{"compound": "ScAlN2", "space_group": "R-3m", "system": "(11-20) surface, 4.6 Å film", "method": "DFT (PBE)", "workfunction [eV]": 3.64}
{"compound": "monoclinic Mg2Li3(110) surface", "space_group": "C2/m", "system": "film 9.1 angstroms in thickness", "method": "DFT (PBE)", "workfunction [eV]": 3.24}
{"compound": "rhombohedral AuPd(10-10) surface", "space_group": "R-3m", "system": "film 4.9 angstroms in thickness", "method": "DFT (PBE)", "workfunction [eV]": 5.45}
{"compound": "trigonal NbZrHfN3(11-20) surface", "space_group": "P3m1", "system": "film 8.0 angstroms in thickness", "method": "DFT (r2SCAN)", "workfunction [eV]": 3.29}
{"compound": "tetragonal Al4CuPt(100) surface", "space_group": "I422", "system": "film 6.1 angstroms in thickness", "method": "DFT (PBE)", "workfunction [eV]": 4.15}
{"compound": "rhombohedral CoFe4(0001) surface", "space_group": "R-3m", "system": "film 12.3 angstroms in thickness", "method": "DFT (PBE)", "workfunction [eV]": 3.90}
{"compound": "orthorhombic Zr3HfO8(001) surface", "space_group": "Immm", "system": "film 3.5 angstroms in thickness", "method": "DFT (PBE)", "workfunction [eV]": 5.72}
{"compound": "Nb2Mo3", "space_group": "C2/m", "system": "(001) surface, 13.7 Å film", "method": "DFT (PBEsol)", "workfunction [eV]": 3.83}
{"compound": "Ni2Ga3", "space_group": "P-3m1", "system": "(0001) surface, 14.8 Å film", "method": "DFT (PBEsol)", "workfunction [eV]": 4.53}
{"compound": "hexagonal WTaN2(11-20) surface", "space_group": "P-6m2", "system": "film 7.2 angstroms in thickness", "method": "DFT (PBE)", "workfunction [eV]": 4.16}
{"compound": "Li", "system": "thin film exposing the (110) face, ca. 7 Å thick, outermost lithium exchanged for silver", "method": "DFT (PBEsol)", "workfunction [eV]": 4.14}
{"compound": "orthorhombic Hg2K(110) surface", "space_group": "Imma", "system": "film 6.5 angstroms in thickness", "method": "DFT (PBEsol)", "remark": "doubtful", "workfunction [eV]": 2.84}